First-principles data

Q: What does r2SCAN+rVV10 with HSE06 band edges give for a ZnTe(110)/TiO2(101) [I4_1/amd] junction?
A: The band offset VBM(ZnTe) − VBM(TiO2) is 2.89 eV and the band offset CBM(ZnTe) − CBM(TiO2) is 1.33 eV.

Q: What does r2SCAN+rVV10 with HSE06 band edges give for a rhombohedral BaTiO3(11-20)/K2Te(110) junction?
A: The band offset VBM(BaTiO3) − VBM(K2Te) is -2.32 eV and the band offset CBM(BaTiO3) − CBM(K2Te) is -1.44 eV.

Q: What does r2SCAN+rVV10 with HSE06 band edges give for a CaO2(001)/Ga2AsP(100) [zincblende (110)] junction?
A: The band offset VBM(CaO2) − VBM(Ga2AsP) is -1.74 eV and the band offset CBM(CaO2) − CBM(Ga2AsP) is 1.61 eV.

Task: estimate the r2SCAN+rVV10 with HSE06 band edges result for a SiC(100) [F-43m]/Cu2ZnGeTe4(001) junction.
Answer: band offset VBM(SiC) − VBM(Cu2ZnGeTe4) -1.15 eV and band offset CBM(SiC) − CBM(Cu2ZnGeTe4) 0.68 eV

Task: estimate the r2SCAN+rVV10 result for F-43m InP(110) on P-4m2 InGaAs2(100) [zincblende (110)], fit 3 (remark: this method missed its lab check).
Answer: band offset VBM(InP) − VBM(InGaAs2) -0.46 eV and band offset CBM(InP) − CBM(InGaAs2) 0.36 eV

Task: estimate the r2SCAN+rVV10 with HSE06 band edges result for a cubic GaN(110)/PbS(100) junction.
Answer: band offset VBM(GaN) − VBM(PbS) -1.42 eV

Task: estimate the r2SCAN+rVV10 with HSE06 band edges result for P-4m2 InGaSb2(100) [zincblende (110)] on F-43m GaP(110).
Answer: band offset VBM(InGaSb2) − VBM(GaP) 0.95 eV and band offset CBM(InGaSb2) − CBM(GaP) -1.15 eV

Task: estimate the HSE06 hybrid DFT result for a CuBr(110)/ZnGeAs2(110) junction (remark: this method missed its lab check).
Answer: band offset VBM(CuBr) − VBM(ZnGeAs2) -0.38 eV and band offset CBM(CuBr) − CBM(ZnGeAs2) 0.75 eV